DFT (r2SCAN) run on tetragonal LuZrTi2P2 [I4mm], under biaxial strain of +0.75% in the (001) plane finished: volume = 17.3 Å³ per atom
DFT (PBEsol) run on monoclinic ZrSc5C3 [Cm] finished: B0 = 92 GPa
SCAN+rVV10 run on rhombohedral HfZrTiS6 [R3] finished: volume = 21.5 Å³ per atom
DFT (r2SCAN) run on AcHgO6I [P312], +3% biaxial strain in the (0001) plane finished: elastic strain energy = 18.18 meV per atom, avg. in-plane stress (+ = tension) = 6.137 GPa
hybrid DFT (HSE06) run on rhombohedral Pb3ZnSe3Te [R3m], at the lattice parameters of Pb3CdSe3Te finished: calculated minimum vertical band gap = 0.967 eV
DFT (LDA) run on monoclinic Ag2AuCoO4 [Pm], at the lattice parameters of Na2AuCoO4 finished: maximum local spin moment = 1.432 μ_B
hybrid DFT (HSE06) run on orthorhombic FePt2 [Immm] (remark: doubtful: it relaxed to a cell whose proportions differ from the given one's by over 8%) finished: density of states within about 0.2 eV of the Fermi energy = 0.297 states/eV per atom, spin polarisation of the electronic states near the Fermi level = -19.41 %, maximum local spin moment = 3.682 μ_B
HISS run on monoclinic Pb2ZrTiO6 [Cm] finished: calculated band-gap energy = 4.44 eV
hybrid DFT (HSE06) run on CdMgO2 [P63/mmc] finished: calculated minimum vertical band gap = 0.619 eV, hole effective mass mh* harmonically averaged over directions = 1.338 m₀
hybrid DFT (HSE06) run on cubic AgSnSb [F-43m], [001] axis strained by +2.25%, remaining dimensions unchanged finished: elastic strain energy = 3.988 meV per atom, uniaxial stress (tension positive) = 1.799 GPa
HSE12s run on tetragonal SnGeSeTe [P4mm], at a pressure of 4.5 GPa finished: volume = 25.7 Å³ per atom
DFT (r2SCAN) run on hexagonal HfGe [P6_3/mmc], starting from the NiAs-type structure finished: density of states within about 0.2 eV of the Fermi energy = 0.318 states/eV per atom, mean carrier speed at the Fermi energy = 5.286 10⁵ m/s, direction-averaged Drude plasma frequency = 3.532 eV, basal-plane Drude plasma energy ħω_p = 3.532 eV, c-axis unscreened plasma energy = 3.532 eV, ρ0λ averaged over transport directions = 23.83 10⁻¹⁶ Ω m²